Within harmonic transition-state theory on RPBE//rev-vdW-DF2, the bond scission of adsorbed CH₃Br that gives CH₃* and Br* on molybdenum (111) is found to have a 200 °C forward rate constant, log10(k/s⁻¹) of 10.5, a 300 °C forward rate constant, log10(k/s⁻¹) of 10.8, a 400 °C forward rate constant, log10(k/s⁻¹) of 11.1, a 300 °C reverse rate constant per site at unit coverages, log10(k/s⁻¹) of -8.5 and a base-10 logarithm of the reactive sticking coefficient at 300 °C of -3.7.
Within ωB97M-V/C-PCM//B3LYP-D4, the aqueous cleavage of the Ge-O bond of Ge(OH)3-OSiH3 (a cluster model of SiGe's oxide) by two HF (3 further explicit waters, etchant at 1 mol/L, its parts already together, an alternative to the lowest path found, associative path) (remark: this method missed its lab check) is found to have a Gibbs free energy barrier at 25 °C (largest rise from the reactants or any preceding minimum) of 44.6 kJ/mol.
(Zn, Si) co-doped layered hexagonal AlN with 8.33% Zn and 8.33% Si on the cation sites, layers held flat (clamped to the wurtzite phase's (0001) plane at +1% biaxial strain, one quasi-random Al40Zn4Si4N48 cell) was studied in r2SCAN+rVV10, where its average volume per cation equals 18.70 Å^3, its c-to-a ratio equals 1.406 and its average in-plane stress (positive = tensile, negative = compressive) equals -25.4 GPa.
polar orthorhombic (Pca21) ZrO₂ with Ti on 6.25% of the cation sites ((111) film at +3% biaxial strain, one quasi-random Zr30Ti2O64 cell, uniform polarization reversal with oxygen crossing the cation planes, through Pbcm) was studied in r2SCAN+rVV10 (remark: the polar phase is strongly distorted), where its volume per cation at the transition state equals 34.23 Å^3 and its theoretical E_gap (at the transition state) equals 3.4 eV.
Within transition-state theory with Eckart tunneling on PBE0-D3(BJ)//ωB97X-D3(BJ), the gas-phase protolysis WH2Cp2 + CH3OH → WH2(CH3O)Cp + CpH (remark: the same calculation in ωB97M-V missed its lab check on rates; part of the path wasn't followed, so the barrier may be higher) is found to have a log10 rate constant (cm3 molecule-1 s-1, 100 °C, high-P limit) of -34.1, a log10 rate constant (cm3 molecule-1 s-1, 200 °C, high-P limit) of -30.0, a log10 rate constant (cm3 molecule-1 s-1, 300 °C, high-P limit) of -27.3 and a log10 rate constant (cm3 molecule-1 s-1, 400 °C, high-P limit) of -25.3.
Ti-doped antipolar orthorhombic Pbca HfO₂ with 6.25% of the cation sites occupied by Ti (stress-free, one quasi-random Hf30Ti2O64 cell) was studied in DFT-PBEsol (remark: not checked against measurements), where its shortest cell edge in the pseudocubic setting equals 4.972 Å, its intermediate pseudocubic lattice constant equals 5.031 Å and its longest pseudocubic axis equals 5.202 Å.
one Pb atom on free-standing monolayer 1H-WS2 with two neighbouring empty S columns was studied in RPBE on r2SCAN+rVV10 geometries (remark: the same calculation in r2SCAN+rVV10 missed its lab check), where its maximum binding energy over all sites, relative to the free atom (positive = bound) equals 2.36 eV, its penetration transition-state energy vs. free atom equals 2.65 eV, its energy of the most strongly bound site measured from the adatom state on the pristine sheet equals -1.93 eV and its energy at the through-sheet saddle point with respect to an adatom on the defect-free sheet equals 3.09 eV.
Within a collision-limit estimate on CCSD(T)//PBE0-D3(BJ), the gas-phase reaction HfCl3(NHtBu) → HfCl3 + NHtBu (remark: not checked against measurements) is found to have a log10 of the upper-bound first-order rate constant (s⁻¹) in the high-pressure limit at 200 °C of -28.8, a log10 of the upper-bound first-order rate constant (s⁻¹) in the high-pressure limit at 300 °C of -20.3 and a log10 of the upper-bound first-order rate constant (s⁻¹) in the high-pressure limit at 400 °C of -14.4.
Within DFT-HSE06, N-substituted O site in an a-SiO₂ stack with Mo(110) electrodes on both sides and 1.8 more O per square nanometre (8.9 Å from the electrode's outer plane at interface 1, in the amorphous SiO2, at a site bonded to 2 Si, 8.9×10¹³ per cm²) (remark: one site in one model; includes a wider rearrangement of the stack; a lone defect's would differ; not checked against measurements) is found to have a formation energy with EF at the electrode Fermi level, relative to N₂ and O₂ molecules of 4.55 eV.
The reaction [C4H9S]* + MoCl5 → Cl* + [C4H9S]MoCl4 at a full inhibitor layer of butanethiol (bound by BuSH + OH* → C4H9S* + H2O; 3.3 per nm²) on amorphous HfO₂ surface with an OH density of 6.7 nm⁻² (1.19 nm² cell, gas at 10 Pa) was studied in transition-state theory on optB88-vdW//r2SCAN+rVV10 (remark: not checked against measurements; an unconfirmed saddle; in the adsorbed product the ligand only bridges to the surface; one patch of a glass that a learned potential made; the separated products may be too high; with estimated vibrations), where its log10 of the net turnover frequency in s⁻¹ at 250 °C, neglecting competing reactions equals 4.1, its log10 of the net turnover frequency in s⁻¹ at 400 °C, neglecting competing reactions equals 4.1 and its log10 of the net turnover frequency in s⁻¹ at 550 °C, neglecting competing reactions equals 4.0.
Within r2SCAN on r2SCAN+rVV10 geometries, a surface O atom (bonded to 2 Si, and to Al of the adsorbate; 0.8 Å below the adsorbate-free surface's top heavy atom) beside reacted AlCl3 (split into AlCl2 (on O) and Cl (on Si)) on dried a-SiO₂ with strained, exposed Si atoms and 1.4 free OH groups per nm² (coverage 0.69 per nm²) (remark: one small patch, and a learned potential made the glass; the surface is metastable, as it has a lower form; other products may be lower) is found to have a ground-state Bader charge of O of -1.65 e and a Bader atomic charge q(O) in the core-hole final state, hole charge counted of -0.97 e.
Within DFT-r2SCAN, interfacial Ru in the Cu(111)/N-TaN(0001) coincidence interface (N-terminated TaN, WC structure type) (substituting on the most compressed Cu site, one solute atom per 0.66 nm², matched at 4:3 surface cells, rotated by 30°, TaN strained by -0.6% and -0.6%) (remark: not checked against measurements; an idealized interface, with no sites tried inside the TaN) is found to have a segregation energy ΔE_seg from a bulk Cu substitutional site (negative if bound) of 0.52 eV.